Calculated properties

* KLa₂NbO₆ (C2/m), -1.5% isotropic strain within the (010) plane: hybrid DFT (HSE06) calculated energy band gap 5.29 eV